We ran transition-state theory on r2SCAN-D4//PBE0-D3(BJ) on the gas-phase reaction YCp3 + HF → YCp2F + CpH (remark: not checked against measurements; the saddle lies below the separated products; the reactants first form a complex; the barrier from the reactants' complex may be much higher; at the collision or kT/h limit) and found that its log10 of the rate per molecule in s⁻¹ under 100 Pa of the co-reactant (200 °C) is 6.9, its log10 of the rate per molecule in s⁻¹ under 100 Pa of the co-reactant (300 °C) is 6.9 and its log10 of the rate per molecule in s⁻¹ under 100 Pa of the co-reactant (400 °C) is 6.9. We ran transition-state theory on ωB97M(2)//PBE0-D3(BJ) on the gas-phase reaction MoCl4(thf)2 + SiH4 → MoHCl3(thf)2 + SiH3Cl (thf: tetrahydrofuran) (remark: not checked against measurements; oxidative addition wasn't searched) and found that its log10 of the rate per molecule in s⁻¹ under 100 Pa of the co-reactant (200 °C) is -6.9, its log10 of the rate per molecule in s⁻¹ under 100 Pa of the co-reactant (300 °C) is -5.2 and its log10 of the rate per molecule in s⁻¹ under 100 Pa of the co-reactant (400 °C) is -4.1. We ran transition-state theory on CCSD(T)//PBE0-D3(BJ) on the gas-phase reaction VEt4 + NH3 → VEt3(NH2) + C2H6 (remark: not checked against measurements; the barrier from the reactants' complex may be much higher) and found that its log10 of the rate per molecule in s⁻¹ under 100 Pa of the co-reactant (200 °C) is -5.5, its log10 of the rate per molecule in s⁻¹ under 100 Pa of the co-reactant (300 °C) is -4.2 and its log10 of the rate per molecule in s⁻¹ under 100 Pa of the co-reactant (400 °C) is -3.2. When the gas-phase reaction SiMe(OMe)3 + HF → SiF(OMe)3 + CH4 is calculated with transition-state theory on PBE0-D3(BJ) (remark: not checked against measurements; the barrier from the reactants' complex may be much higher), the log10 of the rate per molecule in s⁻¹ under 100 Pa of the co-reactant (200 °C) is -12.5, the log10 of the rate per molecule in s⁻¹ under 100 Pa of the co-reactant (300 °C) is -10.0 and the log10 of the rate per molecule in s⁻¹ under 100 Pa of the co-reactant (400 °C) is -8.2. When the gas-phase reaction TaH5 + H2S → TaH4(SH) + H2 is calculated with transition-state theory on CCSD(T)//PBE0-D3(BJ) (remark: not checked against measurements; the reactants first form a complex; the barrier from the reactants' complex may be much higher), the log10 of the rate per molecule in s⁻¹ under 100 Pa of the co-reactant (200 °C) is 4.0, the log10 of the rate per molecule in s⁻¹ under 100 Pa of the co-reactant (300 °C) is 3.8 and the log10 of the rate per molecule in s⁻¹ under 100 Pa of the co-reactant (400 °C) is 3.7. When the gas-phase reaction TiH4 + H2S → TiH3(SH) + H2 is calculated with transition-state theory on r2SCAN-D4//ωB97M-V (remark: not checked against measurements; the reactants first form a complex; a lower saddle may have been missed; the barrier from the reactants' complex may be much higher; at the collision or kT/h limit), the log10 of the rate per molecule in s⁻¹ under 100 Pa of the co-reactant (200 °C) is 6.9, the log10 of the rate per molecule in s⁻¹ under 100 Pa of the co-reactant (300 °C) is 6.9 and the log10 of the rate per molecule in s⁻¹ under 100 Pa of the co-reactant (400 °C) is 6.8. When the gas-phase reaction Rh(acac)(cod) + H2 → RhH(cod) + Hacac (acac: acetylacetonato, cod: 1,5-cyclooctadiene) is calculated with transition-state theory on r2SCAN-D4//PBE0-D3(BJ) (remark: not checked against measurements; the saddle lies below the separated products; oxidative addition wasn't searched), the log10 of the rate per molecule in s⁻¹ under 100 Pa of the co-reactant (200 °C) is -8.8, the log10 of the rate per molecule in s⁻¹ under 100 Pa of the co-reactant (300 °C) is -5.3 and the log10 of the rate per molecule in s⁻¹ under 100 Pa of the co-reactant (400 °C) is -3.8. When the gas-phase reaction SiH2Cl2 + NH3 → SiHCl2(NH2) + H2 is calculated with transition-state theory on ωB97M(2)//PBE0-D3(BJ) (remark: not checked against measurements; the barrier from the reactants' complex may be much higher), the log10 of the rate per molecule in s⁻¹ under 100 Pa of the co-reactant (200 °C) is -14.2, the log10 of the rate per molecule in s⁻¹ under 100 Pa of the co-reactant (300 °C) is -11.2 and the log10 of the rate per molecule in s⁻¹ under 100 Pa of the co-reactant (400 °C) is -9.1. We ran transition-state theory on ωB97M(2)//PBE0-D3(BJ) on the gas-phase reaction SiH3(NsBu2) + HF → SiH3F + HNsBu2 (remark: not checked against measurements; the barrier from the reactants' complex may be much higher) and found that its log10 of the rate per molecule in s⁻¹ under 100 Pa of the co-reactant (200 °C) is 0.6, its log10 of the rate per molecule in s⁻¹ under 100 Pa of the co-reactant (300 °C) is 0.8 and its log10 of the rate per molecule in s⁻¹ under 100 Pa of the co-reactant (400 °C) is 0.9. When the gas-phase reaction PdCp(allyl) + NH3 → Pd(allyl)(NH2) + CpH is calculated with transition-state theory on ωB97M-V//PBE0-D3(BJ) (remark: not checked against measurements; the saddle lies below the separated products; the barrier from the reactants' complex may be much higher), the log10 of the rate per molecule in s⁻¹ under 100 Pa of the co-reactant (200 °C) is -7.9, the log10 of the rate per molecule in s⁻¹ under 100 Pa of the co-reactant (300 °C) is -6.1 and the log10 of the rate per molecule in s⁻¹ under 100 Pa of the co-reactant (400 °C) is -4.8. We ran transition-state theory on ωB97M(2)//PBE0-D3(BJ) on the gas-phase reaction Sn(OiPr)4 + HF → SnF(OiPr)3 + iPrOH (remark: not checked against measurements; the saddle lies below the separated products; the reactants first form a complex; the barrier from the reactants' complex may be much higher) and found that its log10 of the rate per molecule in s⁻¹ under 100 Pa of the co-reactant (200 °C) is 6.0, its log10 of the rate per molecule in s⁻¹ under 100 Pa of the co-reactant (300 °C) is 5.5 and its log10 of the rate per molecule in s⁻¹ under 100 Pa of the co-reactant (400 °C) is 5.1. When the gas-phase reaction Ni(acac)2 + HF → NiF(acac) + Hacac (acac: acetylacetonato) is calculated with transition-state theory on ωB97M(2)//PBE0-D3(BJ) (remark: not checked against measurements; the saddle lies below the separated products; a ground state's spin is unsure; the products need a change of spin; the barrier from the reactants' complex may be much higher), the log10 of the rate per molecule in s⁻¹ under 100 Pa of the co-reactant (200 °C) is -3.7, the log10 of the rate per molecule in s⁻¹ under 100 Pa of the co-reactant (300 °C) is -2.5 and the log10 of the rate per molecule in s⁻¹ under 100 Pa of the co-reactant (400 °C) is -1.6.